WC run on Lu3RhNi2 [P4/mmm, No. 123] finished: N(E) within ~0.2 eV of E_F = 0.587 states/eV per atom
r²SCAN run on BaPt3Ni2 [P6/mmm, No. 191] finished: density = 13.33 g cm⁻³, ⟨d_NN⟩ = 2.658 Å, lattice parameter a = 5.488 Å, unit cell dimension c = 4.012 Å, average distance from the Ni site to its 6 nearest neighbors = 2.556 Å
rVV10 run on beta-gallium(II) sulfide, shear strain of +1.2% between the [1-100] and [0001] directions finished: strain energy per atom = 0.108 meV/atom, tangential stress = 0.130 GPa
r2SCAN+SOC run on AuZn3 [P6_3/mmc, No. 194], keeping the PdZn3 lattice finished: N(E) within ~0.2 eV of E_F = 0.214 states/eV per atom
GGA-PBEsol run on GaInSSe [R3m] finished: enthalpy of formation = -0.41 eV/atom
PET-OMat-S (machine-learned potential) run on Ta3NbC2N2 [Pmm2, No. 25] (remark: without LO-TO splitting) finished: top zone-centre optical mode = 595 cm^-1
GW (G0W0@r2SCAN) run on Pb5Ge2S5Se2 [R3m] finished: calculated electronic band gap = 0.62 eV
SevenNet-l3i5 (machine-learned potential) run on Zr6FeIn2 [P-62m, No. 189] finished: mean atomic volume = 21.7 Å^3/atom
HSE06 run on Sr2MgAlIn2 [Cm, No. 8] finished: mean atomic volume = 29.0 Å^3/atom
GGA-PBEsol run on MgCdTe2 [R3m], -3% uniaxial strain along [0001], other dimensions held finished: calculated minimum direct energy gap = 1.263 eV
r²SCAN run on CsLuSSe [R3m, No. 160] (remark: without LO-TO splitting) finished: top zone-centre optical mode = 249 cm^-1
MS2 run on CsCl-type PtAl finished: N(E) within ~0.2 eV of E_F = 0.333 states/eV per atom, average v_F = 9.435 10⁵ m/s